LAK on r2SCAN geometries run on amorphous InGaZnO4 (cooled at 3 K/ps), O atom (bonded to 1 In, 1 Ga and 1 Zn; 3.18 Å from the defect) at an O vacancy holding one H (charge +1; as H on metal; the missing O was bonded to 3 In and 1 Zn; nearest metals In at 2.1 Å, In at 2.1 Å, In at 2.5 Å, Zn at 2.7 Å and Ga at 3.1 Å) (remark: such values missed their lab check; a learned potential made the glass) finished: ¹⁷O C_Q = 4.12 MHz